Computed values

methyl-terminated amorphous SiO2 with residual OH (2.8 Si-CH3 and 1.4 OH per nm²), a model of SiOCH, reaction [C2H3O2]* + RuCp2 → C5H5* + [C2H3O2]Ru(C5H5) (RuCp2 = bis(cyclopentadienyl)ruthenium) at a full inhibitor layer of acetic acid (bound by AcOH + OH* → C2H3O2* + H2O; 0.7 per nm²), surface cell area 1.45 nm², p = 10 Pa by transition-state theory on ωB97M-V//r2SCAN+rVV10 (remark: not checked against measurements; a higher saddle may lie on the way; from a constrained structure, not a true saddle; one patch of a glass that a learned potential made; the by-product is still bonded; the slab may have a lower form; with estimated vibrations) -> log10 of the net rate per site in s⁻¹, ignoring competing reactions (150 °C) -37.9, log10 of the net rate per site in s⁻¹, ignoring competing reactions (250 °C) -30.8, log10 of the net rate per site in s⁻¹, ignoring competing reactions (350 °C) -25.9